Computed values

WC gives cubic PbTiO3 (Pm-3m) (started as Pm-3m) (remark: doubtful: it includes the strain energy of another functional's geometry) an E − E(P4mm) of 16.04 meV/atom.
MACE-MPA-0 (machine-learned potential) gives orthorhombic perovskite KNbO3 an E − E(P4mm) of -1.61 meV/atom.
PBE gives cubic SrTiO3 (Pm-3m) (relaxed from Pm-3m) an E − E(P4mm) of 1.35 meV/atom.
PBEsol predicts that orthorhombic perovskite BaTiO3 has an E − E(P4mm) of -1.02 meV/atom.